DFT results

At the PBE0-D3(BJ)/SMD//B3LYP-D4 level, Si(NH2)3–NHBH2 + H3O⁺(aq) (Si–N acid hydrolysis, SiBN cluster model) (3 further explicit waters, etchant at 1 mol/L, an alternative to the lowest path found, associative path) (remark: this method missed its lab check; ωB97M-V's Si-N barriers are far below those from measured etch rates) shows a Gibbs free energy barrier at 25 °C (largest rise from the reactants or any preceding minimum) of 121.2 kJ/mol.
According to r2SCAN-D4/SMD//B3LYP-D4, aqueous-phase Si–C bond cleavage by H2O in a Si(OH)F2-CH3 cluster model of low-k organosilicate glass (3 further explicit waters, in pure water, associative path) (remark: this method missed its lab check) has a Gibbs free energy barrier at 25 °C (largest rise from the reactants or any preceding minimum) of 145.6 kJ/mol and a base-10 logarithm of the per-bond Eyring rate (s⁻¹) in neat water at 25 °C of -12.7.
According to ωB97M-V/SMD//B3LYP-D4, the wet-etch step in which aqueous F⁻ breaks the Si-Ge bond of the SiGe cluster model SiH2(OH)-Ge(SiH3)3 (3 further explicit waters, etchant at 1 mol/L, an alternative to the lowest path found, direct path with no adduct) (remark: this method missed its lab check; ωB97M-V's barriers for Ge and SiGe are far above those from measured etch rates) has a Gibbs free energy barrier at 25 °C (largest rise from the reactants or any preceding minimum) of 76.3 kJ/mol.
According to ωB97M-V/SMD//B3LYP-D4, Si–N bond scission by water in the aqueous phase for silicon oxynitride modeled as the Si(OSiH3)3-NHSiH3 cluster (3 further explicit waters, in pure water, an alternative to the lowest path found, associative path) (remark: this method missed its lab check; ωB97M-V's Si-N barriers are far below those from measured etch rates) has a Gibbs free energy barrier at 25 °C (largest rise from the reactants or any preceding minimum) of 88.2 kJ/mol.